1. Sn2Pb2Ga(100) surface [P2/c], film 6.1 angstroms in thickness: DFT (PBEsol) work function Φ 3.70 eV